| Formula | Space group | Theory | Result | experimental value |
|---|---|---|---|---|
| Nb7Ga | Im-3m | r2SCAN | density 8.47 g/cc; formation energy with respect to competing phases 37 meV/atom; cohesive energy 6.09 eV/atom; electronic density of states at the Fermi level N(EF) 1.02 per eV per atom | - |
| Zr₃N₂ | #166 | r2SCAN | density 6.88 g/cc; formation energy with respect to competing phases 14 meV/atom; cohesive energy 6.92 eV/atom; electronic density of states at the Fermi level N(EF) 0.40 per eV per atom | - |
| ZrSbSe | C2/m | r²SCAN+rVV10 | density 7.05 g/cc; formation energy with respect to competing phases 31 meV/atom; cohesive energy 4.91 eV/atom; electronic density of states at the Fermi level N(EF) 0.04 per eV per atom | - |
| Pb₂B₂O₅ | #1 | r2SCAN | density 7.04 g/cc; formation energy with respect to competing phases -9 meV/atom; cohesive energy 5.64 eV/atom | - |
| Cu2GeTe3 | Imm2 | LDA | density 6.35 g/cc; formation energy with respect to competing phases 21 meV/atom; electronic density of states at the Fermi level N(EF) 0.18 per eV per atom | Cu2GeTe3 (diamond type): density 6.14 g/cm³ (experimental) |
| FeHfGe₂ | #55 | r2SCAN | density 10.15 g/cc; formation energy with respect to competing phases 17 meV/atom; cohesive energy 5.10 eV/atom; electronic density of states at the Fermi level N(EF) 0.42 per eV per atom | - |
| ZnY₂S₄ | #62 | r²SCAN+rVV10 | density 3.71 g/cc; formation energy with respect to competing phases 27 meV/atom; cohesive energy 5.22 eV/atom | - |
| NpNaO₄ | #65 | r2SCAN | density 6.30 g/cc; formation energy with respect to competing phases 68 meV/atom; cohesive energy 5.34 eV/atom | - |
| Ba4Zr3TiO12 | I4mm | r2SCAN | density 6.15 g/cc; formation energy with respect to competing phases 10 meV/atom; cohesive energy 6.74 eV/atom | - |
| CaMgSi2N4 | I-4 | r2SCAN | density 3.25 g/cc; cohesive energy 5.36 eV/atom | - |
| Bi₁₅Gd₁₆SbO₄₈ | #146 | r2SCAN | density 8.54 g/cc; cohesive energy 5.42 eV/atom | - |
| SnBeP₂ | #122 | r2SCAN | density 3.96 g/cc; formation energy with respect to competing phases 4 meV/atom; cohesive energy 3.75 eV/atom | - |